Computed values

Formula & Case & Method & Shortest adsorbate-surface Rh-Rh bond length [Å] & Shortest adsorbate-to-substrate C–Rh bond distance [Å] & r$_{max}$(Rh–C), adsorbate-internal bonds [Å] & r$_{max}$(C–O), adsorbate-internal bonds [Å] & Length of the Rh–O bond in the adsorbed state [Å] \\
\hline
Rh(CO)$_3$ on CO/Rh(111) at a precoverage of 4.0 CO/nm² & supercell area of 1.01 nm² & rev-vdW-DF2 & 2.56 & 1.95 & 2.02 & 1.23 & 2.21 \\